{"formula": "uncovered (110) face of molybdenum", "case": "C atom (in C4H9S; bonded to 2 H, C and S) of reacted BuSH (split into C4H9S (on Mo) and H (on Mo)), coverage 0.89 per nm²", "xc": "RPBE ΔSCF on r2SCAN+rVV10 geometries", "remark": "not checked against measurements; other products may be lower", "core-level C 1s binding-energy shift (relative to C bonded to 2 H, C and S in gaseous BuSH, after adding the adsorbate-free surface's work function) [eV]": -1.96}
{"formula": "single Cu adatom on suspended graphene with one C vacancy, biaxially stretched by 2%", "xc": "RPBE on r2SCAN+rVV10 geometries", "remark": "not checked against measurements; assumes that the spin changes freely; leaving the opening costs more", "trans-sheet penetration energy barrier measured from the as-landed position [eV]": 1.22}
{"formula": "α-cristobalite SiO2(101) slab with single (Q3) silanols at a coverage of 4.9 nm⁻²", "case": "N atom (in C6H19BHfN3O2; bonded to 2 C and Hf; one of 3 alike) of the adsorbed product of the step B-O-H* + Hf(NMe2)4 → B-O-Hf(NMe2)3* + HNMe2 (earlier: BCl3 binds at O-H and loses Cl as HCl, then H2O replaces the grafted group's Cl with OH, releasing HCl (twice)), coverage 0.61 per nm²", "xc": "PBEsol ΔSCF on r2SCAN+rVV10 geometries", "remark": "its lab check passed, but had no case like this; the product may have lower forms", "E_B(N 1s) (adsorbate-free surface E_vac = 0, calibrated to one experimental line) [eV]": 403.11}
{"formula": "amorphous indium gallium zinc oxide with an atomic ratio of In:Ga:Zn = 3:2:1", "case": "O atom (neighbours Zn at 2.02 Å (which has 4 O), In at 2.20 Å (5 O), In at 2.26 Å (4 O), In at 2.28 Å (6 O); 2.2 Å from the defect) at an O vacancy (charge +1; the missing O was bonded to 3 In and 1 Ga; nearest metals In at 1.6 Å, Ga at 2.0 Å, In at 2.5 Å, In at 2.7 Å and Zn at 3.3 Å)", "xc": "DFT (r2SCAN)", "remark": "not checked against measurements; a learned potential made the glass; it may ionize in a larger cell; this form is never the stable one in HSE06", "¹⁷O isotropic hfcc [MHz]": -87.0, "¹⁷O hyperfine coupling A_xx (smallest-magnitude principal value) [MHz]": -84.0, "¹⁷O hyperfine tensor eigenvalue of second-largest magnitude [MHz]": -85.0, "largest-magnitude principal value of the ¹⁷O hyperfine tensor [MHz]": -93.0}
{"formula": "sapphire (Al2O3)", "case": "H_i-Zn_Al associate, charge 0, C1 symmetry, local vibrational mode: the highest of 3, mainly a stretch of O-H", "xc": "DFT (r2SCAN)", "fractional contribution of the defect's hydrogen atom to the kinetic energy of the mode": 0.94, "fraction of the mode's kinetic energy on one O atom 0.99 Å from the defect H atom": 0.06, "angle between the c axis and the displacement of the defect H atom [°]": 37}
{"formula": "zircon-type HfSiO4", "case": "V_Hf center, net spin 1 μB at charge -1 and 0 μB at charge -2", "xc": "hybrid DFT (HSE06)", "remark": "one charge is never the lowest (negative U); such energies were too low in their lab check", "vertical emission energy for radiative electron capture at charge state -1 [eV]": 4.16, "vertical optical transition energy for electron ionization at q = -2 [eV]": 6.76, "classical (Franck-Condon) emission energy for radiative hole capture at charge -2 [eV]": 0.48, "optical ionization energy (vertical) for hole detrapping from charge -1 [eV]": 3.09}
{"formula": "the reaction cyclo[CCCH2CH2CCCH2CH]* + O* → cyclo[CCCH2CH2CCCHCH]* + OH* on Ru(0001)", "xc": "rev-vdW-DF2", "transition-state C–H bond length for the bond being broken [Å]": 1.49, "d_TS(H-O), forming bond [Å]": 1.17, "ν‡ (magnitude of the imaginary frequency, fixed slab) [cm^-1]": 1414, "net Bader charge of the adsorbate at the transition state [e]": -1.71, "ZPE difference between transition state and initial state [eV]": -0.19}
{"formula": "gas-phase electron–ReF5 collision process yielding the ReF4⁺ fragment ion, a neutral F atom and 2 free electrons", "xc": "B2GP-PLYP-D3(BJ)//ωB97X-D3(BJ)", "remark": "not checked against measurements", "E_th (thermochemical, 0 K) [eV]": 13.80}
{"formula": "ScCu2Si2", "sg": "No. 139", "xc": "DFT (r2SCAN)", "remark": "not checked against measurements", "ballistic conductance per unit area across the (001) plane [×10¹⁵ S/m²]": 0.387, "ballistic conductance per unit area across the (100) plane [×10¹⁵ S/m²]": 0.415, "ballistic conductance per unit area across the (110) plane [×10¹⁵ S/m²]": 0.400, "ballistic conductance per unit area across the (101) plane [×10¹⁵ S/m²]": 0.415, "ballistic conductance per unit area across the (111) plane [×10¹⁵ S/m²]": 0.399, "mean ballistic G/A, averaged over all planes [×10¹⁵ S/m²]": 0.407}
{"formula": "wurtzite AlN", "sg": "No. 186", "case": "H_N center, charge +2, no free-carrier scattering, 1e20 defects/cm³", "xc": "PBEsol (partly with r2SCAN force constants) + T-matrix and Boltzmann transport", "remark": "the same calculation in r2SCAN missed its lab check on dopants that give free carriers", "⟨τ_ph-def⁻¹⟩ at 2 THz (mass difference only) [ns⁻¹]": 0.029, "⟨τ_ph-def⁻¹⟩ at 3 THz (mass difference only) [ns⁻¹]": 0.14, "⟨τ_ph-def⁻¹⟩ at 4 THz (mass difference only) [ns⁻¹]": 0.40, "⟨τ_ph-def⁻¹⟩ at 6 THz (mass difference only) [ns⁻¹]": 1.9, "⟨τ_ph-def⁻¹⟩ at 8 THz (mass difference only) [ns⁻¹]": 8.1, "⟨τ_ph-def⁻¹⟩ at 12 THz (mass difference only) [ns⁻¹]": 5.7}
{"formula": "wurtzite GaN", "case": "As_i center, in the lowest form on its migration path", "xc": "DD-r2SCAN", "remark": "a rival form or path lies close; not checked against measurements", "minimum principal component of the elastic dipole tensor, charge state +3, Fermi level at the valence band maximum (positive for expansion) [eV]": 23.7, "second-largest principal value of the elastic dipole tensor P_ij at q = +3 with the Fermi level at the valence band edge (positive sign for expansion) [eV]": 28.7, "largest principal value of the elastic dipole tensor in charge state +3 with the Fermi level at the VBM (positive for lattice expansion) [eV]": 33.4}
{"formula": "*CH2CHC → *CH2CC + *H over Ir(211)", "xc": "harmonic transition-state theory on r2SCAN+rVV10//rev-vdW-DF2", "remark": "the same calculation in rev-vdW-DF2 missed its lab check on barriers", "log10 k_fwd (s⁻¹) at 200 °C": 10.2, "log10 k_fwd (s⁻¹) at 300 °C": 10.8, "log10 k_fwd (s⁻¹) at 400 °C": 11.1, "log10 of the reverse reaction rate per site in s⁻¹ at unit coverages and 300 °C": 5.3}